Simulation summary

DFT-r2SCAN predicts that Rh2Si on Si(001), with segregated Al has an energy per unit interface area of 0.16 J/m^2.